Calculated properties

[PET-OMat-S (machine-learned potential)] Ag3RbS2 [P-4m2], at 0.5 GPa (remark: without LO-TO splitting): highest phonon wavenumber at q = 0 (without LO–TO splitting) = 218 1/cm
[r²SCAN] LaScTa₂O₈ [C2], (100) in-plane biaxial strain of -2%: frequency of the lowest Γ-point optical mode (negative values denote imaginary frequencies) = 85.84 1/cm, relative permittivity εr (electronic contribution, averaged over directions) = 4.688, n_avg (long-wavelength limit, mean over directions) = 2.165
[HSE06+D3] SO₂ [P2₁], pressurized to 6 GPa: frequency of the lowest Γ-point optical mode (negative values denote imaginary frequencies) = 82.93 1/cm
[MACE-MPA-0 (machine-learned potential)] Mg₅TiGa₂ [C222] (remark: without LO-TO splitting): highest phonon wavenumber at q = 0 (without LO–TO splitting) = 272 1/cm
[r²SCAN] Cu3Ni [P63/mmc]: electron-phonon resistivity at 300 K = 3 μΩ cm [expt.: Cu0.75Ni0.25 (alloy, Fm-3m): resistivity 30.6 μΩ cm (polycrystal, 293 K, annealed, nominal composition)]
[DD-RSH-CAM] Pb₃Nb₂O₈ [R3̄m]: calculated lowest direct bandgap = 5.093 eV
[GGA-PBEsol] CsRbAgSb [Ama2], under biaxial strain of +3% in the (001) plane, other dimensions fixed: frequency of the lowest Γ-point optical mode (negative values denote imaginary frequencies) = 27.49 1/cm
[DFT-LDA] Sr2Ir [Fm-3m]: near-Fermi-level density of states (DOS, window half-width ≈ 0.4 eV) = 0.680 states/eV per atom
[GGA-PBEsol] Sc₃InB₄ [Pmmm] (remark: without LO-TO splitting): highest phonon wavenumber at q = 0 (without LO–TO splitting) = 819 1/cm
[SOGGA11] Mg₂Pd₃Sb [C2/m]: near-Fermi-level density of states (DOS, window half-width ≈ 0.4 eV) = 0.364 states/eV per atom
[HLE17] Sb₃GaSe₂S₂Te₂ [Cm]: average electron effective mass = 0.44 m_e
[r²SCAN] Ba₂GeO₄ [Fddd] (remark: without LO-TO splitting): highest phonon wavenumber at q = 0 (without LO–TO splitting) = 729 1/cm